| Crystal | System | Functional | Remark | Log10 of the uptake rate on Cu(111) over that on SiO2 (150 °C) | Log10 of the uptake rate on Cu(111) over that on SiO2 (250 °C) | Log10 of the uptake rate on Cu(111) over that on SiO2 (350 °C) |
|---|---|---|---|---|---|---|
| clean Cu(111) vs. amorphous SiO2 with 4.1 OH/nm² | initial uptake of tetrakis(dimethylamido)zirconium after the inhibitor bis(dimethylamino)dimethylsilane (100 Pa; a full layer wherever it stays), precursor at 10 Pa | transition-state theory on r²SCAN+rVV10 (no better than guessing on published processes) | this method missed its lab check on sticking probabilities; first steps on ideal surfaces, not a film's selectivity; one patch of a glass that a learned potential made; the slab has a lower form; this approach missed its lab check on selectivity; uptake on Cu(111) may be too high; uptake on SiO2 may be too high | 7.3 | 7.7 | 7.8 |